First-principles data

caesium bromide (CsBr) (P63/mmc, hexagonal) / PET-OMat-S (machine-learned potential) / average volume per atom 50.5 A^3/atom